Simulation summary

We ran r²SCAN on 4H-SiC(0001) contacted by Mo2B and found that its specific interfacial energy is 2.49 J m⁻².

We ran r2SCAN with HSE06 band edges on V on GaSb(110) (remark: this method failed a lab check: a barrier's change between two contacts on one III–V crystal; this method failed a lab check: a barrier's change between two nitrides or other such compounds on Si or Ge) and found that its Schottky barrier to the conduction band is 0.16 eV and its Schottky barrier to the valence band is 0.37 eV.

We ran r2SCAN+rVV10 on Fe(110) bonded to C-terminated MoC(0001) and found that its ideal work of separation is 6.72 J m⁻², its work of adhesion (capped at twice the metal surface energy) is 5.68 J m⁻², its Young contact angle θY is 0 degrees and its vertical distance across the interface is 1.24 angstrom.

When a PaAs(100) contact on ZrCl2(0001) is calculated with r2SCAN+rVV10 with HSE06 band edges (remark: this method failed a lab check: a barrier's change between two metals on one substrate), the Schottky barrier to the conduction band is 0.36 eV and the Schottky barrier to the valence band is 1.01 eV.

When R-3m B13C2(0001) on Pnma GdScO3(110) is calculated with r2SCAN+rVV10 (remark: this method failed a lab check: work of separation), the ideal work of separation is 2.85 J m⁻².

We ran r2SCAN+rVV10 on LaLuO3(100)/Ag(110) (remark: an idealized interface; this method failed its lab check) and found that its relaxed-ion A/C of the interface is 1.4 m²/F and its static EOT adder with relaxed ions is 0.5 angstrom.

When Ge2Sb2Te5(0001)/GeSe(001) is calculated with r2SCAN+rVV10, the ideal work of separation is 0.26 J m⁻², the shortest film–substrate distance is 3.20 angstrom and the interface dipole (ID) is -0.05 eV.

We ran r²SCAN on IrO2 on AlP(001) and found that its specific interfacial energy is -4.19 J m⁻².

We ran r2SCAN with HSE06 band edges on AlP(001) contacted by Ti5Si3 (remark: this method failed a lab check: a barrier's change between two contacts on one III–V crystal; this method failed a lab check: a barrier's change between two nitrides or other such compounds on Si or Ge) and found that its Schottky barrier to the conduction band is 0.55 eV and its Schottky barrier to the valence band is 1.71 eV.

When C in place of Ge or Si at the interface of SiO2 on Si0.5Ge0.5(001) (1.62×10¹⁴ per cm²) is calculated with r²SCAN (remark: energies inside the oxide are probably several eV too high; an idealized interface; this method failed its lab check), the energy on the Si site in the first atomic layer of Si0.5Ge0.5 relative to the main interface site is 3.51 eV, the energy at the O site in bulk SiO2 relative to the main interface site is 3.11 eV and the energy at the Si site in bulk SiO2 relative to the main interface site is 5.51 eV.

We ran r2SCAN+rVV10 on MgO(100)/graphene (remark: this method missed its lab check) and found that its film-normal component of the film material's bulk static dielectric tensor is 9.38 and its ion-clamped dielectric constant of the film's bulk crystal perpendicular to the film plane is 3.01.

We ran r2SCAN+rVV10 with HSE06 band edges on Pnma Sb2Se3(101) on Fm-3m CaF2(110) and found that its band offset VBM(Sb2Se3) − VBM(CaF2) is 3.17 eV and its band offset CBM(Sb2Se3) − CBM(CaF2) is -4.98 eV.